DFT results

Compound; Case; Method; Remark; Thermochemical threshold at 0 K [eV]
dissociative ionization of gaseous NiF(OH) into Ni(OH) + F⁺ + 2 e⁻ by electron impact; -; ωB97M-V//ωB97X-D3(BJ); not checked against measurements; 22.52
reaction Ni(CO)₂(g) + e⁻ → Ni(CO)(g) + CO⁺(g) + 2e⁻; -; B2GP-PLYP-D3(BJ)//ωB97X-D3(BJ); not checked against measurements; 16.10
dipolar dissociation (DD) channel e⁻ + SeOCl₂ → Cl⁻ + [SeOCl]⁺ + e⁻ (gas phase); -; B2GP-PLYP-D3(BJ)//ωB97X-D3(BJ); not checked against measurements; 8.08
CBr⁻ + N dissociation channel of electron attachment to an isolated BrCN molecule; parent molecule: cyanogen bromide; CCSD(T)//ωB97X-D3(BJ); not checked against measurements; 6.48
reaction TiF₄(C₂H₄)(g) + e⁻ → TiF₃(C₂H₄)(g) + F⁻(g); -; PBE0-D3(BJ)//ωB97X-D3(BJ); not checked against measurements; 1.83
the gas-phase dissociative electron attachment e⁻ + TeMe(vinyl) → Te(vinyl) + CH3⁻; -; r²SCAN-D4//ωB97X-D3(BJ); not checked against measurements; 2.17
gas-phase ion-pair formation e⁻ + RhCp(CO) → Rh(CO)⁺ + Cp⁻ + e⁻; -; CCSD(T)//ωB97X-D3(BJ); "not checked against measurements; some of this molecule's thresholds have a large triples correction; a ground state's spin is unsure"; 9.27
gas-phase dissociative ionization e⁻ + Ti(NH2)2(NMe2) → Ti(NH2)(NMe2)⁺ + NH2 + 2 e⁻; -; ωB97M-V//ωB97X-D3(BJ); not checked against measurements; 10.09
the gas-phase dissociative electron attachment e⁻ + InH2(NHMe) → InH2 + NHMe⁻; -; CCSD(T)//ωB97X-D3(BJ); not checked against measurements; 2.60
gas-phase dissociative ionization e⁻ + NbO(OMe)2 → NbO(OMe)⁺ + OCH3 + 2 e⁻; -; CCSD(T)//ωB97X-D3(BJ); "not checked against measurements; some of this molecule's thresholds have a large triples correction"; 11.91
dipolar dissociation (DD) channel e⁻ + SbOCl₂ → O⁻ + [SbCl₂]⁺ + e⁻ (gas phase); -; CCSD(T)//ωB97X-D3(BJ); not checked against measurements; 9.83
gas-phase ion-pair formation e⁻ + Ta(NtBu)(NMe2)3 → Ta(NtBu)(NMe2)2⁺ + NMe2⁻ + e⁻; -; PBE0-D3(BJ)//ωB97X-D3(BJ); not checked against measurements; 9.30